DFT results

Formula  Space group  Theory  Volume [Å³/atom]
RuPdO4  Cmmm, orthorhombic  MS0  10.6